{"formula": "amorphous mixed oxide of indium, gallium and zinc in the atomic proportions 1:3:2", "case": "O atom (bonded to 1 In and 2 Ga at 1.80 to 2.08 Å), quenched sample no. 4, free of defects", "xc": "HSE06 on r2SCAN geometries", "remark": "such values missed their lab check; a learned potential made the glass", "¹⁷O QCC (C_Q) [MHz]": 5.21}
{"formula": "a free-standing (001) film of 4 cation layers cut from polar orthorhombic (Pca21) ZrO2", "case": "polar axis c, with 2 H2O taken up on each face per 27 Å² cell, faces named by its polarization as cut", "xc": "r2SCAN+rVV10", "remark": "not checked against measurements; the film left that phase as it relaxed, and what it became depends on the search", "slab energy in excess of the bulk crystal and free H2O at 0 K, divided by the total area of both surfaces [J/m²]": -0.154, "excess energy over the bulk monoclinic (P21/c) polymorph and free H2O molecules at 0 K [meV per cation]": -29.6}